La2Ni4SnGe3 [P-4m2], 119Sn Mössbauer spectrum / r2SCAN / isomer shift against CaSnO3 or SnO2 (Sn): 1.73 mm/s / quadrupole splitting (Sn): 1.45 mm/s / field gradient Vzz (Sn): -17.5 ×10²¹ V/m² / field gradient's asymmetry (Sn): 0.00
SnSe [Cmcm], 119Sn Mössbauer spectrum / r2SCAN+rVV10 / isomer shift against CaSnO3 or SnO2 (Sn): 3.30 mm/s / quadrupole splitting (Sn): 1.40 mm/s / field gradient Vzz (Sn): -15.2 ×10²¹ V/m² / field gradient's asymmetry (Sn): 0.86
CrSnSe2 [P21/m], 119Sn Mössbauer spectrum / r2SCAN+rVV10 / isomer shift against CaSnO3 or SnO2 (Sn): 3.09 mm/s / quadrupole splitting (Sn): -0.66 mm/s / field gradient Vzz (Sn): 7.96 ×10²¹ V/m² / field gradient's asymmetry (Sn): 0.17
calcium stannate [Imma], 119Sn Mössbauer resonance / r2SCAN / isomer shift against CaSnO3 or SnO2 (Sn): 0.03 mm/s / quadrupole splitting (Sn): 0.14 mm/s / field gradient Vzz (Sn): -1.70 ×10²¹ V/m² / field gradient's asymmetry (Sn): 0.28